SiBrCl₂* → SiBrCl* + Cl* on the Si-terminated C54-TiSi₂(111) surface
functional: harmonic transition-state theory on RPBE//rev-vdW-DF2
log10 of the rate constant of the forward reaction in s⁻¹ at 200 °C: 11.2
log10 of the rate constant of the forward reaction in s⁻¹ at 300 °C: 11.4
log10 of the rate constant of the forward reaction in s⁻¹ at 400 °C: 11.6
300 °C reverse rate constant per site at unit coverages, log10(k/s⁻¹): 11.9

reaction Al(N(CH3)2)(EtCp)* → Al(EtCp)* + N(CH3)2* on Al/Ir-terminated IrAl(110)
functional: harmonic transition-state theory on rev-vdW-DF2
remark: this method missed its lab check on barriers; the barrier may be far too high, as the path may not begin at the reactant's lowest pose
log10 of the rate constant of the forward reaction in s⁻¹ at 200 °C: 1.5
log10 of the rate constant of the forward reaction in s⁻¹ at 300 °C: 3.6
log10 of the rate constant of the forward reaction in s⁻¹ at 400 °C: 5.0
300 °C reverse rate constant per site at unit coverages, log10(k/s⁻¹): 6.4

dissociation step *CH₂OH → *CH₂ + *OH on the Al-terminated (001) facet of theta-phase CuAl₂
functional: harmonic transition-state theory on rev-vdW-DF2
remark: this method missed its lab check on barriers
log10 of the rate constant of the forward reaction in s⁻¹ at 200 °C: 8.4
log10 of the rate constant of the forward reaction in s⁻¹ at 300 °C: 9.4
log10 of the rate constant of the forward reaction in s⁻¹ at 400 °C: 10.0
300 °C reverse rate constant per site at unit coverages, log10(k/s⁻¹): -8.8

reaction Ni(iPr-dad)* → Ni* + iPr-dad* on Ni(111), iPr-dad: 1,4-diisopropyl-1,4-diazabutadiene
functional: harmonic transition-state theory on r²SCAN+rVV10//rev-vdW-DF2
remark: the same calculation in rev-vdW-DF2 missed its lab check on barriers
log10 of the rate constant of the forward reaction in s⁻¹ at 200 °C: 6.0
log10 of the rate constant of the forward reaction in s⁻¹ at 300 °C: 7.1
log10 of the rate constant of the forward reaction in s⁻¹ at 400 °C: 8.0
300 °C reverse rate constant per site at unit coverages, log10(k/s⁻¹): 9.3

reaction CpH* → (Cp)* + H* on Ni/Si-terminated NiSi(010) (axes b < a < c)
functional: harmonic transition-state theory on rev-vdW-DF2
remark: this method missed its lab check on barriers
log10 of the rate constant of the forward reaction in s⁻¹ at 200 °C: 4.9
log10 of the rate constant of the forward reaction in s⁻¹ at 300 °C: 6.4
log10 of the rate constant of the forward reaction in s⁻¹ at 400 °C: 7.5
300 °C reverse rate constant per site at unit coverages, log10(k/s⁻¹): 5.9
log10 of the reaction probability per gas-surface collision at 300 °C: 0.0

the reaction HCOOH* → HCO* + OH* on Ru(0001) precovered with 1.9 (Cp) per nm², 1.59 nm² cell
functional: harmonic transition-state theory on optB88-vdW//rev-vdW-DF2
remark: the same calculation in rev-vdW-DF2 missed its lab check on clean surfaces' barriers; may be too fast, as any rise to the separated fragments isn't counted; a reactant or product has no intact minimum
log10 of the rate constant of the forward reaction in s⁻¹ at 200 °C: 11.6
log10 of the rate constant of the forward reaction in s⁻¹ at 300 °C: 11.7
log10 of the rate constant of the forward reaction in s⁻¹ at 400 °C: 11.8

CH₂C(OH)CHCO* dissociation to CH₂C(O)CHCO* + H* at the (111) surface of rhodium
functional: harmonic transition-state theory on r²SCAN+rVV10//rev-vdW-DF2
remark: the same calculation in rev-vdW-DF2 missed its lab check on barriers; the slab's lower magnetic state isn't used
log10 of the rate constant of the forward reaction in s⁻¹ at 200 °C: 7.9
log10 of the rate constant of the forward reaction in s⁻¹ at 300 °C: 8.7
log10 of the rate constant of the forward reaction in s⁻¹ at 400 °C: 9.3
300 °C reverse rate constant per site at unit coverages, log10(k/s⁻¹): 5.2
log10 of the reaction probability per gas-surface collision at 300 °C: 0.0

the reaction cyclo[C(CH2CH3)CH2CH2CH2CH]* → cyclo[C(CH2CH3)CH2CH2CHCH]* + H* on Al/Co-terminated CoAl(110)
functional: harmonic transition-state theory on rev-vdW-DF2
remark: this method missed its lab check on barriers
log10 of the rate constant of the forward reaction in s⁻¹ at 200 °C: 11.7
log10 of the rate constant of the forward reaction in s⁻¹ at 300 °C: 11.9
log10 of the rate constant of the forward reaction in s⁻¹ at 400 °C: 12.0
300 °C reverse rate constant per site at unit coverages, log10(k/s⁻¹): 6.6
log10 of the reaction probability per gas-surface collision at 300 °C: 0.0